Computed values

[DFT-PBEsol] monoclinic Rb2H2Se (C2/c, #15): G_Hill = 6.25 GPa, modulus of elasticity (Hill average) = 16.55 GPa, Hill-averaged Poisson ratio = 0.324, polycrystalline longitudinal elastic wave velocity vl = 2.679 km s⁻¹, aggregate shear-wave velocity VS = 1.368 km s⁻¹
[DFT-HSE06] trigonal Ga2B4As3Sb3 (P3m1, #156): electron effective mass = 0.19 m0
[DFT-PBEsol] SrLa2S2F4 (I4/mmm), +1% biaxial strain in the (001) plane: lowest zone-center optical phonon frequency (negative if imaginary) = 71.27 1/cm
[PET-MAD-S 1.6 (machine-learned potential)] Pb2Cd2S3Se (R-3m), +2.4% shear strain between [1-100] and [0001]: E_strained − E_unstrained = 1.491 meV/atom, τ = 0.817 GPa
[DFT (LDA)] monoclinic LaBS3 (C2/m, #12): cell volume per atom = 18.3 Å³ per atom
[DFT-HSE06] monoclinic Bi2Si2O7 (C2/m, #12), pressure: 6 GPa: calculated smallest direct gap = 3.776 eV
[DFT-r2SCAN] triclinic In2AlGaTe6 (indium aluminum gallium telluride) (P1, #1) (remark: doubtful): electron effective mass = 0.19 m0
[DFT-PBEsol] La2TaNbS8 (C2): calculated energy band gap = 0.42 eV
[DFT-r2SCAN] monoclinic KNa3H2O2Cl2 (Pm, #6): calculated energy band gap = 4.59 eV
[DFT-HSE06] orthorhombic HfMoGe (hafnium molybdenum germanide) (Pnma, #62), -1% (010) biaxial strain: mean density of states in a window of roughly ±0.4 eV centred on EF = 0.314 states/eV per atom, E_strained − E_unstrained = 2.789 meV/atom, ⟨σ∥⟩ (tension positive) = -2.715 GPa
[PBEsol+SOC] MnZnSn2O6 (R3): mean density of states in a window of roughly ±0.2 eV centred on EF = 0.193 states/eV per atom, maximum local spin moment = 4.444 Bohr magnetons, largest single-atom μ_orb (magnitude) = 0.001 Bohr magnetons
[DFT-PBEsol] Hf3TiSe8 (C2/m): calculated energy band gap = 0.00 eV
[MACE-MPA-0 (machine-learned potential)] monoclinic ScGa2AlN4 (scandium gallium aluminum nitride) (P2/m, #10): G_Hill = 100.6 GPa, modulus of elasticity (Hill average) = 260.9 GPa, Hill-averaged Poisson ratio = 0.296, polycrystalline longitudinal elastic wave velocity vl = 7.882 km s⁻¹, aggregate shear-wave velocity VS = 4.241 km s⁻¹, Debye temperature ΘD from the average sound velocity = 656.0 K
[DFT-HSE06] cubic Ba2TiMnO6 (barium titanium manganese oxide) (Fm-3m, #225) (remark: not the ground state): net magnetic moment μ = 0.30 μ_B/atom
[DFT-HSE06] tetragonal intermetallic WRh2Ni (I4/mmm, #139): ΔHf = -0.21 eV/atom
[PET-MAD-S 1.6 (machine-learned potential)] ZnPb3S3Se (R3m): cell volume per atom = 24.8 Å³ per atom
[r²SCAN+D3(BJ)-ATM] tetragonal ordered Sr0.75Ca0.25F2 (I4/mmm, #139): calculated energy band gap = 7.66 eV
[DFT-HSE06] monoclinic Ba2Ga4TeSe7 (Pm, #6): ΔHf = -1.22 eV/atom
[DFT-r2SCAN] BeCuGaTe3 (Cm): electron effective mass = 0.21 m0
[DFT (LDA)] Sc3Ru3Ge2Si (P-62m): mean density of states in a window of roughly ±0.2 eV centred on EF = 0.318 states/eV per atom
[rMS-RPBEl] La2InAl (Fm-3m): cell volume per atom = 29.3 Å³ per atom
[HSE03+SOC] rhombohedral KLu2NbO6 (potassium lutetium niobium oxide) (R3, #146) (remark: doubtful): electron effective mass = 3.68 m0
[PET-OMat-S (machine-learned potential)] orthorhombic intermetallic LaYNiCu (Amm2, #38): G_Hill = 16.65 GPa, modulus of elasticity (Hill average) = 45.63 GPa, Hill-averaged Poisson ratio = 0.370, polycrystalline longitudinal elastic wave velocity vl = 3.528 km s⁻¹, aggregate shear-wave velocity VS = 1.601 km s⁻¹, Debye temperature ΘD from the average sound velocity = 190.7 K
[MACE-MPA-0 (machine-learned potential)] ScPtNiZn (I-4m2): compression modulus = 145 GPa
[vdW-DF-cx] hexagonal BiTeCl (P63mc, #186): cell volume per atom = 32.6 Å³ per atom
[DFT (LDA)] monoclinic Cd2SbAsS4Br2 (Cm, #8): ΔHf = -0.62 eV/atom
[r²SCAN+rVV10] monoclinic AlGaSb2O8 (P2, #3), +1% (001) biaxial strain: E_strained − E_unstrained = 2.502 meV/atom, ⟨σ∥⟩ (tension positive) = 3.858 GPa
[MN12-SX] KTlTeSe4 (Cm), +1.6% biaxial strain in the (001) plane: calculated smallest direct gap = 1.700 eV
[DFT (LDA)] monoclinic PdPtGe2S4Se2 (Cm, #8) (remark: doubtful): electron effective mass = 0.45 m0
[DFT-r2SCAN] WMoN (P2/m): ΔHf = -0.23 eV/atom
[DFT-r2SCAN] orthorhombic Ga2Al2As3Sb (Cmm2, #35), uniaxially strained by +2% along [010]: lowest zone-center optical phonon frequency (negative if imaginary) = 74.24 1/cm
[DFT-PBEsol] SrPtCu (P-6m2): mean density of states in a window of roughly ±0.2 eV centred on EF = 0.387 states/eV per atom, mean carrier speed at the Fermi energy = 6.563 10⁵ m/s, G_Hill = 30.21 GPa, modulus of elasticity (Hill average) = 79.78 GPa, C11 = 145.5 GPa, C12 = 86.80 GPa